First-principles data

formula	symmetry	case	functional	remark	result
gas-phase formation of WO2(PH2)Cl and HCl from WO2Cl2 and PH3 by protonolysis	-	-	ωB97X-D3(BJ)	-	ΔS of reaction at 1 bar and 298 K 2.5 J/(mol K); ΔZPE of reaction -3.8 kJ mol⁻¹
titanium aluminide (TiAl)	P4/mmm	L1_0 phase compressed along [110] with lateral and shear stresses relaxed	r²SCAN	-	strain energy at 0.8% compressive strain 0.5 meV atom⁻¹; strain energy at 2% compressive strain 3.6 meV atom⁻¹; strain energy at 4% compressive strain 15.2 meV atom⁻¹; strain energy at 6% compressive strain 36.2 meV atom⁻¹; strain energy at 8% compressive strain 68.0 meV atom⁻¹; strain energy at 10% compressive strain 111.7 meV atom⁻¹
bare amorphous Al2O3	-	F atom (in F5W; bonded to W, and to Al of the surface; F-W 2.12 Å, F-surface Al 1.78 Å) of reacted WF6 (split into F5W (on Al and O) and F (on Al)), coverage 0.90 per nm²	HSE06 ΔSCF on r2SCAN+rVV10 geometries	its lab check passed, but had no case like this; one small patch, and a learned potential made the glass; other products may be lower; less sure, as electrons probably drifted into a level that the hole pulls down	BE(F 1s) relative to E_vac of the surface prior to adsorption (single-line experimental calibration) 692.70 eV
H-passivated Ge(111) surface with one H per top-layer Ge	-	ordered monolayer of the alkene C8H8 (Ge-H* + R-CH=CH2 → Ge-CH2CH2R*, R = phenyl), 3.61 × 10¹⁴ molecules/cm², 2 per cell	optB88-vdW on rev-vdW-DF2 geometries	not checked against measurements	reaction energy per molecule relative to the uncoated surface and gas-phase molecules (negative = favorable) -1.68 eV
an extra Sn atom in hydrogenated amorphous carbon (a-C:H) with 36% H	-	charge +2, Fermi level at mid-gap, mean over cells' lowest sites	PBEsol on r2SCAN geometries	not checked against measurements; the glass is a bond-switching model; charge or spin leaves the guest in some cells	heat of solution relative to bulk Sn 4.74 eV; solution energy relative to a free tin atom 1.18 eV
2H-aluminum nitride	-	substitutional Na on the Al site (NaAl), M_tot = 3 μ_B at q = +1, M_tot = 2 μ_B at q = 0	HSE	the spin is unsure; such values missed their lab check	ΔE_rel at q = +1, initial geometry q = 0 0.59 eV; Huang–Rhys factor in charge state +1, starting from the geometry of charge state 0 9.6; accepting-mode phonon energy ħΩ for charge state +1, along the +1/0 configuration coordinate 50 meV; ΔE_rel at q = 0, initial geometry q = +1 0.56 eV; Huang–Rhys factor in charge state 0, starting from the geometry of charge state +1 8.4; accepting-mode phonon energy ħΩ for charge state 0, along the +1/0 configuration coordinate 55 meV
a regular Si-N bond near the interface of Si3N4 on the polar faces of Al0.25Ga0.75N	-	1.1 Å into the amorphous Si3N4 from interface 2, the N face, (000-1), of Al0.25Ga0.75N against Si3N4, total charge 0, reaction: Si-N + H2O → Si-OH + H-N	HISS	one path at one site in one model; the bonds that change differ from those named; an end point may not be fully relaxed; may include a change elsewhere in the stack; more than one step, with one saddle converged; not checked against measurements	ΔETS vs. neutral site + H2O(g) 1.86 eV
polar orthorhombic (Pca21) HfO2 with Mg on 3.12% of the cation sites and Ta on 6.25% of the cation sites	-	no applied stress, one quasirandom Hf29Ta2MgO64 supercell, single-domain homogeneous reversal, Pbcm-mediated, O crossing from one side of the cation planes to the other	HSE06 on r2SCAN+rVV10 geometries	not checked against measurements	energy barrier for polarization reversal 193.1 meV per formula unit
α-cristobalite SiO2(101) with a single-silanol density of 4.9 nm⁻²	-	reaction O-AlMeCl* + H2O2 → O-AlCl(OOH)* + CH4 (co-reactant's ligand exchange; following O-H* + AlMe2Cl → O-AlMeCl* + CH4; the grafted Al is bonded to one O and one OH of the surface), A_cell = 1.63 nm²	transition-state theory on r2SCAN+rVV10	this method missed its lab check on barriers	log10 of the barrier-crossing rate in s⁻¹ per vacant site from the gas phase at 200 °C and 1 Torr 0.2; log10 of the barrier-crossing rate in s⁻¹ per vacant site from the gas phase at 300 °C and 1 Torr 0.3; log10 of the barrier-crossing rate in s⁻¹ per vacant site from the gas phase at 400 °C and 1 Torr 0.3; log10 k for the surface reaction of the adsorbed reactant (k in s⁻¹, 100 °C) -0.4; log10 k for the surface reaction of the adsorbed reactant (k in s⁻¹, 200 °C) 2.2; log10 k for the surface reaction of the adsorbed reactant (k in s⁻¹, 300 °C) 4.0
the reaction Mo((CH3)3CN)2(N(CH3)2)2* → Mo((CH3)3CN)2(N(CH3)2)* + N(CH3)2* on Mo(110) precovered with 4.6 CO per nm²	-	1.75 nm² cell	rev-vdW-DF2	-	Mo-N bond length in the transition state (breaking bond) 2.70 Å; ν‡ (magnitude of the imaginary frequency, fixed slab) 221 cm⁻¹; net adsorbate charge at the transition state from Bader analysis -1.30 e; ZPVE correction to the forward barrier height -0.03 eV
monoclinic zirconia	P21/c	Al–Ta defect pair (AlZr–TaZr), net charge 0 e	r²SCAN	such values missed their lab check	initial-state ΔBE(O 1s) vs. defect-free crystal (single atom at r = 3.0 Å from defect center) -0.30 eV; initial-state ΔEB(O 1s), defective minus perfect crystal, for a single atom 3.1 Å from the defect centre (lower signed value of 2 site types there) -0.21 eV; O 1s BE shift vs. defect-free bulk in the initial-state approximation (single atom 3.1 Å from the defect centre, higher-valued of 2 environments at this distance) 0.33 eV; initial-state ΔBE(O 1s) vs. defect-free crystal (single atom at r = 3.2 Å from defect center) 0.12 eV; initial-state ΔBE(O 1s) vs. defect-free crystal (single atom at r = 3.7 Å from defect center) -0.19 eV; initial-state ΔBE(O 1s) vs. defect-free crystal (single atom at r = 3.8 Å from defect center) 0.18 eV
surface fragment Al(Me-amd)(C2H5)2 on the Al/Ru-terminated (110) face of RuAl	-	Me-amd: N,N'-dimethylacetamidinate	rev-vdW-DF2	-	ΔZPE of adsorption 0.01 eV; net Bader charge of the adsorbate -0.05 e; adsorption-induced work function shift Δφ for a surface area of 1.77 nm² per adsorbate -1.04 eV; largest harmonic frequency of the adsorbed species 3070 cm⁻¹
rock salt AlN with Ga on 12.5% of the cation sites and Lu on 12.5% of the cation sites	-	stress-free, one quasi-random Al36Ga6Lu6N48 cell	r2SCAN+rVV10	-	N effective coordination number 5.7; average length of bonds to N 2.070 Å
bare, unpassivated (001) surface of the C54 polymorph of TiSi2	-	C atom (in C6H7; bonded to H and 2 C, and to Ti of the surface; one of 4 alike) of reacted Pt(MeCp)Me3 (split into C3H9Pt (on Si and Ti) and C6H7 (on Ti)), adsorbate coverage of 0.64 per nm²	RPBE ΔSCF on r2SCAN+rVV10 geometries	not checked against measurements; the thin slab distorts; the surface is metastable, as it has a lower form; other products may be lower	core-level C 1s binding-energy shift (relative to C bonded to H, 2 C and Pt in gaseous Pt(MeCp)Me3, a mean over 4 such atoms, after adding the adsorbate-free surface's work function) -2.00 eV
gaseous TaPhF4	-	name: tetrafluoro(phenyl)tantalum	binary-encounter-Bethe (BEB) theory on G0W0 levels//ωB97X-D3(BJ)	not checked against measurements	electron-impact TICS at 70 eV 21.2 Å²; electron-impact TICS at 100 eV 21.5 Å²; electron-impact TICS at 200 eV 18.1 Å²; electron-impact TICS at 500 eV 11.2 Å²; electron-impact TICS at 1000 eV 6.97 Å²
HfO2	P42/nmc	vanadium (V, which isn't a vacancy) on Hf's site	r²SCAN	a lower state may be missing; this charge state isn't settled	local magnetic moment on the V atom in charge state -4, within its PAW sphere 2.49 μ_B
amorphous Ga-Zn oxide (Ga:Zn = 5:1)	-	O atom (bonded to 3 Ga; 3.01 Å from the defect) at an O vacancy (charge 0; the missing O was bonded to 2 Ga and 1 Zn; nearest metals Ga at 1.6 Å, Ga at 1.6 Å, Zn at 2.3 Å, Ga at 2.9 Å and Ga at 3.2 Å)	LAK on r2SCAN geometries	such values missed their lab check; a learned potential made the glass	¹⁷O QCC (C_Q) 5.14 MHz
gas-phase insertion pathway from BBr3 + SiF2 to BBr2SiBrF2	-	-	PBE0-D3(BJ)//ωB97X-D3(BJ)	-	ΔH_rxn at 298 K -160.9 kJ mol⁻¹
vapor-phase conversion of Ti(CH3)Cl3 and CH3 into Ti(CH3)Cl2 and CH3Cl by an abstraction mechanism	-	-	transition-state theory with Eckart tunneling on ωB97M-V//ωB97X-D3(BJ)	not checked against measurements	log10 of the reaction efficiency k/k_coll at 100 °C in the high-pressure limit -12.1; log10 of the reaction efficiency k/k_coll at 200 °C in the high-pressure limit -10.3; log10 of the reaction efficiency k/k_coll at 300 °C in the high-pressure limit -9.1; log10 of the reaction efficiency k/k_coll at 400 °C in the high-pressure limit -8.2
the reaction CH3C(CH)NCHCH* → CH3CCH* + CHCHN* on Ni/Si-terminated NiSi(010) (axes b < a < c)	-	-	harmonic transition-state theory on optB88-vdW//rev-vdW-DF2	the same calculation in rev-vdW-DF2 missed its lab check on barriers	log10 of the forward rate coefficient in s⁻¹ at 200 °C 0.6; log10 of the forward rate coefficient in s⁻¹ at 300 °C 2.7; log10 of the forward rate coefficient in s⁻¹ at 400 °C 4.2; log10 of the reverse rate constant in s⁻¹ at 300 °C, per site at unit coverages 1.5
diffusion of the pair of substitutional Ti and a vacancy on Ni sites along the Σ5 (310)[001] symmetric tilt grain boundary in CsCl-type NiAl	-	-	r²SCAN	not checked against measurements	energy change on moving the defect from bulk NiAl to the boundary (negative if energetically favourable) -2.04 eV
rutile titanium dioxide	P42/mnm	Al–H defect pair (Al_{Ti}–H_{i}), charge +1, spin 1/2, about C1 symmetry, nucleus: O with 1 Al at 1.94 Å and 2 Ti at 2.14 to 2.16 Å, with the most spin	DD-PBE0 on HSE06 geometries	-	¹⁷O isotropic hyperfine coupling constant -41.9 MHz; ¹⁷O anisotropic hfi parameter (A∥ − a)/2 -121 MHz; ¹⁷O nuclear quadrupole coupling e²Qq/h -12.7 MHz; atomic spin population (Voronoi partitioning) 0.806 electrons
cobalt aluminide (CoAl)	Pm-3m	shear plane (110), shear direction [001], remaining stresses zero	r²SCAN	-	small-strain shear modulus 165 GPa
gas-phase formation of Ta(SiCl3)Br4 and SiBrCl3 from TaBr5 and Si2Cl6 by silylation	-	-	transition-state theory with Eckart tunneling on PBE0-D3(BJ)//ωB97X-D3(BJ)	not checked against measurements	common logarithm of the high-pressure limiting rate coefficient in cm³ molecule⁻¹ s⁻¹ at 100 °C -40.2; common logarithm of the high-pressure limiting rate coefficient in cm³ molecule⁻¹ s⁻¹ at 200 °C -35.1; common logarithm of the high-pressure limiting rate coefficient in cm³ molecule⁻¹ s⁻¹ at 300 °C -31.8; common logarithm of the high-pressure limiting rate coefficient in cm³ molecule⁻¹ s⁻¹ at 400 °C -29.4